Within r²SCAN+rVV10 with HSE06 band edges, ScAl3N4 (010) (Cm) [wurtzite (11-20)] covered by Bi2MoO6 (120) (Pca21) is found to have a valence offset (film less substrate) of -1.44 eV and a conduction offset (film less substrate) of -3.44 eV.
Within r²SCAN+rVV10 with HSE06 band edges, NaF (100) (Fm-3m) covered by TeO2 (101) (P41212) is found to have a valence offset (film less substrate) of 1.75 eV and a conduction offset (film less substrate) of -2.96 eV.
Within r²SCAN+rVV10 with HSE06 band edges, Cmc21 Si2N2O(110) on Pca21 ZrO2(100) is found to have a valence offset (film less substrate) of 1.38 eV and a conduction offset (film less substrate) of 2.53 eV.
SrMg2N2 (0001) (P-3m1) covered by KCl (100) (Fm-3m) was studied in r²SCAN+rVV10 with HSE06 band edges, where its valence offset (film less substrate) equals -4.37 eV and its conduction offset (film less substrate) equals -0.720 eV.